DFT results

Q: What does r²SCAN give for C6H18Cl3InO3S3 (P-1)?
A: The r²SCAN bandgap excluding SOC is 4.57 eV.